## non-crystalline InGaZnO4 formed by cooling at 270 kelvin per picosecond, In atom (bonded to 6 O; 3.50 Å from the defect) at an O vacancy (charge 0; the missing O was bonded to 1 In, 2 Ga and 1 Zn; nearest metals Ga at 1.5 Å, Zn at 1.7 Å, Ga at 2.4 Å, In at 2.5 Å and In at 3.5 Å)
DFT-r2SCAN results
remark: such values missed their lab check, which had only other elements; a learned potential made the glass
¹¹⁵In NMR quadrupolar coupling parameter C_Q: 137 MHz
asymmetry parameter η of the electric field gradient tensor: 0.58

## tetragonal (P42/nmc) HfO2, clamped to the polar phase's (001) plane at -2% biaxial strain, in its own lowest orientation
r2SCAN+rVV10 results
average QTAIM atomic charge of Hf: 2.74 e
average QTAIM atomic charge of O: -1.37 e

## Ru(0001)-(1×1)-H with H in all fcc hollows, F atom (in HF, which has no bond to the surface; bonded to H) of reacted XeF2 (split into Xe (with no bond to the surface), F (on Ru) and HF (with H from the slab, with no bond to the surface)), coverage 0.99 per nm²
r2SCAN ΔSCF on r2SCAN+rVV10 geometries results
remark: not checked against measurements; other products may be lower
F 1s core-level shift (CLS) from F bound to Xe in gas-phase XeF2 after conversion to the vacuum scale by adding the adsorbate-free surface's work function: -0.59 eV
initial-state part of BE(F 1s) + Φ(adsorbate-free surface) − BE(1s of Xe-bonded F in XeF2 gas): -0.44 eV
final-state contribution to the F 1s core-level shift relative to F bonded to Xe in gas-phase XeF2, with the work function of the adsorbate-free surface added: -0.15 eV

## pristine AlN (10-10) facet, surface Al atom (bonded to 3 N, and to O of the adsorbate; 0.1 Å above the adsorbate-free surface's top heavy atom) beside the adsorbed product of the step MoO2Cl2 → MoO2Cl* + Cl*, coverage 1.08 per nm²
PBEsol ΔSCF on r2SCAN+rVV10 geometries results
remark: its lab check passed, but had no case like this; the product may have lower forms
Al 2p3/2 chemical shift referenced to the substrate's own Al 2p3/2 line: 0.77 eV

## elemental silicon, Zn_Si center, charge -2, no free-carrier scattering, 1e20 defects/cm³
r2SCAN + T-matrix and Boltzmann transport results
remark: this method missed its lab check on dopants that give free carriers
phonon thermal conductivity degradation (T = 300 K): 46 %
thermal resistivity increment ΔW (300 K): 5.1 m K/kW

## beta-trisilicon tetranitride, (C_Si + Mg_Si) complex, charge -2, atom: Mg with 4 N at 1.94 to 2.02 Å, part of the defect
PBEsol ΔSCF on r2SCAN geometries results
remark: such values missed their lab check, which had only other elements; the frozen core may make Mg's shifts 10 to 20% too large
Mg 2p core-level shift with respect to Mg_Si in the -2 charge state: 0.55 eV

## monoclinic (P21/c) ZrO2 with Ge on 3.12% of the cation sites and Ti on 3.12% of the cation sites, stress-free, one quasi-random Zr30GeTiO64 cell
DFT-HSE06 results
remark: not checked against measurements
orientationally averaged ε∞: 4.53

## ML SnSe2/ML In2S3 vdW heterostructure (In2S3 in the polar α-In2Se3 phase), 1×1 on 1×1 cells, the polar layer strained to fit, as the polar layer's dipole switches from away from SnSe2 to toward it
r2SCAN+rVV10 results
remark: not checked against measurements
energy difference per unit area (final minus initial): 0.61 meV/Å^2
change in electrostatic potential difference (top vacuum minus bottom vacuum): 3.244 V
VBO change (SnSe2 edge minus polar-layer edge): -1.609 eV
Δ[⟨φ⟩(SnSe2 atoms) − ⟨φ⟩(polar-layer atoms)]: 1.590 V